First-principles data

Within GGA-PBEsol, tetragonal In$_4$AuPtSc$_6$ (space group I4/mmm) is found to have a bulk modulus B of 84 GPa.
Within GGA-PBEsol, monoclinic Ba$_4$AsSe$_2$F (space group P2/m) is found to have a bulk modulus B of 34 GPa.
monoclinic Ti$_3$TaSi$_4$ (space group Pm) was studied in GGA-PBEsol, where its bulk modulus B equals 170 GPa.
tetragonal AlSc$_2$CaO (space group P4/mmm) was studied in HSE, where its bulk modulus B equals 87 GPa.